tantalum [Im3̄m, No. 229], Sb randomly substituted for Ta, 12.0 per 100 lattice sites
functional: r²SCAN on PBEsol geometries
approximate percentage of the projected density of states at EF on Ta atoms: 98 %
approximate percentage of the projected density of states at EF on Sb atoms: 2 %